Formula, Symmetry, Functional, DOS within ~0.2 eV of EF [states/eV per atom], GH [GPa], E_Hill [GPa], Hill-averaged Poisson ratio, Polycrystalline longitudinal elastic wave velocity vl [km/s], Transverse sound velocity vt of the polycrystalline aggregate [km/s]
Cd4SnS3Se2, Imm2, r2SCAN, 0.111, 32.32, 84.12, 0.302, 4.290, 2.287